DFT results

r²SCAN+U gives CaFeF4 in C2/c a one-dimensional r.m.s. amplitude of vibration of calcium atoms at 0 K of 0.047 angstrom, a one-dimensional r.m.s. amplitude of vibration of iron atoms at 0 K of 0.045 angstrom and a one-dimensional r.m.s. amplitude of vibration of fluorine atoms at 0 K of 0.064 angstrom.

r²SCAN with spin–orbit coupling predicts that hole transport in SmCuSn in P6_3mc (remark: The undoped crystal's own electrons and holes change the coefficient by 10 μV/K or more up to 10²⁰ per cm³ at 300 K, up to 10²⁰ at 600 K and up to 10²¹ at 900 K, and the second set's often at heavier doping and lower temperature too. Those values, of which some even have their sign reversed, hang on the overlap, and on giving electrons and holes the same relaxation time. r2SCAN can close a real gap. In the DFT code and without spin-orbit coupling, HSE06 gives these bands no gap) has a Seebeck coefficient α for a doping density of 1e+18/cm³ at 900 K of -33 μV/K, a Seebeck coefficient α for a doping density of 1e+19/cm³ at 900 K of -32 μV/K, a Seebeck coefficient α for a doping density of 1e+20/cm³ at 900 K of -29 μV/K and a Seebeck coefficient α for a doping density of 1e+21/cm³ at 900 K of 21 μV/K.